Simulation summary

amorphous HfO2 with 6.7 OH/nm², reaction GeH4 → GeH3* + H* (with the H going to the surface's O), supercell area of 1.19 nm²; ωB97M-V//r2SCAN+rVV10 (remark: r2SCAN+rVV10 missed its lab check on barriers; one patch of a glass that a learned potential made; other bonds change too); activation barrier from the adsorbed state: 1.10 eV; energy of the transition state with respect to the separated reactants: 0.64 eV
clean platinum (111) surface, reaction aniline → NHPh* + H* (by N-H scission), supercell area of 1.07 nm²; optB88-vdW//r2SCAN+rVV10 (remark: r2SCAN+rVV10 missed its lab check on barriers; its electronic state is in doubt); activation barrier from the adsorbed state: 1.14 eV; energy of the transition state with respect to the separated reactants: -0.86 eV
silicon (100) surface, 2×1 dimer reconstruction, with one hydrogen atom on each dimer atom, reaction Si-H* + AcOH → Si-OAc* + H2 (AcOH = acetic acid), supercell area of 1.18 nm²; rev-vdW-DF2//r2SCAN+rVV10 (remark: r2SCAN+rVV10 missed its lab check on barriers); activation barrier from the adsorbed state: 1.06 eV; energy of the transition state with respect to the separated reactants: 0.73 eV
amorphous MoO3 with 4.1 OH per nm² (a model of molybdenum's native oxide), reaction O-H* + HfCp(OMe)3 → O-Hf(C5H5)(OMe)2* + MeOH (HfCp(OMe)3 = (cyclopentadienyl)trimethoxohafnium), 1.46 nm² cell; HSE06-D3(BJ)//r2SCAN+rVV10 (remark: r2SCAN+rVV10 missed its lab check on barriers; from a constrained structure, not a true saddle; includes a rearrangement of the surface; one patch of a glass that a learned potential made); activation barrier from the adsorbed state: 0.78 eV
α-cristobalite SiO2(101) with 4.9 single Si-OH groups per nm², reaction O-SiMe2(NMe2)* + N2H4 → O-SiMe2(NHNH2)* + HNMe2 (co-reactant's ligand exchange; following O-H* + SiMe2(NMe2)2 → O-SiMe2(NMe2)* + HNMe2; the grafted Si is bonded to one O of the surface), surface supercell of 1.63 nm²; ωB97M-V//r2SCAN+rVV10 with a CCSD(T) cluster correction (remark: r2SCAN+rVV10 missed its lab check on barriers; a higher saddle may lie on the way); activation energy from the adsorbed state: 1.28 eV; E_TS − E(separated reactants): 0.49 eV; barrier for the back reaction of the adsorbed products: 0.64 eV
amorphous hydrogenated silicon carbonitride (a-SiCN:H) containing 39 at.% hydrogen (Si36N22C28H54 model), reaction Si-CH3 + NH3 → Si-NH2 + CH4 of one molecule with one Si-CH3 bond, arithmetic mean across 3 typical bonds; r2SCAN+rVV10 (remark: barely checked against measurements; the glass is a bond-switching model; probably about 0.2 eV too low, to judge by coupled cluster on molecules; at some sites it includes the molecule's move from another atom, where it may react more easily); E_a (from the molecule's lowest state next to the bond): 1.34 eV
clean anatase TiO2(101), etch step *Ti + *OH + HF(g) → *Ti-F + H2O(g) (HF turning OH into H2O; once the site has reacted with 1 HF), cell area 1.16 nm²; ωB97M-V//r2SCAN+rVV10 (remark: not checked against measurements; the barrier may be largely the molecule's release from another site); activation energy from the adsorbed state: 0.42 eV; E_TS − E_separated reactants: -0.32 eV; E_TS − E_products(ads): 0.59 eV
clean Si(001)-(2×1) with a top layer of Sb, reaction N (adatom) + Sb (top layer) → N (top layer) + Sb (adatom) (an adatom's exchange into the top layer), surface supercell of 2.36 nm²; RPBE//r2SCAN+rVV10 (remark: not checked against measurements); activation barrier relative to an intermediate: 0.43 eV; reverse reaction barrier: 2.41 eV